Simulation summary

Calculations on the aqueous equilibrium [Pb(H2O)6]²⁺ + NH3 ⇌ [Pb(NH3)(H2O)5]²⁺ + H2O with r2SCAN-D4/SMD//B3LYP-D4 with no outer waters (remark: the same calculation in ωB97M-V/SMD missed its lab check; the method's mean absolute error on like measurements is 8.8 log units) yield a log10 of the stability constant at 25 °C of 3.8.

Calculations on the aqueous equilibrium [Cu(NH3)3]⁺ + NH3 ⇌ [Cu(NH3)4]⁺ with ωB97M-V/C-PCM//B3LYP-D4 with no outer waters (remark: the same calculation in ωB97M-V/SMD missed its lab check) yield a log10 of the stability constant at 25 °C of -1.9.

Calculations on the aqueous equilibrium [Zn(H2O)6]²⁺ + CN⁻ ⇌ [Zn(CN)(H2O)5]⁺ + H2O (ligand, in any protonation state: cyanide) with r2SCAN-D4/SMD//B3LYP-D4 with no outer waters (remark: the same calculation in ωB97M-V/SMD missed its lab check; the method's mean absolute error on like measurements is 8.8 log units) yield a log10 of the stability constant at 25 °C of 10.8.

With PBE0-D3(BJ)/SMD//B3LYP-D4 with no outer waters, we obtain for the complexation equilibrium [Cu(H2O)6]²⁺ + NCS⁻ ⇌ [Cu(NCS)(H2O)5]⁺ + H2O in water (ligand, in any protonation state: thiocyanate) (remark: the same calculation in ωB97M-V/SMD missed its lab check; the method's mean absolute error on like measurements is 8.8 log units) a log10 of the stability constant at 25 °C of 9.0.

With ωB97M-V/SMD//B3LYP-D4 with no outer waters, we obtain for the aqueous equilibrium [Cu(H2O)6]²⁺ + C2H4O7P2⁴⁻ ⇌ [Cu(C2H5O7P2)(OH)(H2O)2]²⁻ + 3 H2O (ligand, in any protonation state: 1-hydroxyethane-1,1-diphosphonate) (remark: this method missed its lab check; the method's mean absolute error on like measurements is 8.1 log units) a log10 of the stability constant at 25 °C of 33.9 and a ΔrG⦵(25 °C) of -193.6 kJ/mol.

With ωB97M-V/C-PCM//B3LYP-D4 with no outer waters, we obtain for the formation of [Co(C6H5O3)(H2O)4]⁺ from [Co(H2O)6]²⁺ and C6H5O3⁻ with release of 2 H2O in aqueous solution (ligand, in any protonation state: maltolate) (remark: the same calculation in ωB97M-V/SMD missed its lab check) a log10 of the stability constant at 25 °C of 19.5.

Calculations on the aqueous equilibrium [AuI(H2O)] + I⁻ ⇌ [AuI2]⁻ + H2O with PBE0-D3(BJ)/SMD//B3LYP-D4 with no outer waters (remark: the same calculation in ωB97M-V/SMD missed its lab check; the method's mean absolute error on like measurements is 8.8 log units) yield a log10 of the stability constant at 25 °C of 15.5.

With LC-ωPBE-D3(BJ)/SMD//B3LYP-D4 with no outer waters, we obtain for the aqueous equilibrium [Ce(HO2)2(H2O)5]²⁺ + HO2⁻ ⇌ [Ce(HO2)3(H2O)4]⁺ + H2O (ligand, in any protonation state: peroxide) (remark: the same calculation in ωB97M-V/SMD missed its lab check; the method's mean absolute error on like measurements is 8.8 log units) a log10 of the stability constant at 25 °C of 19.0.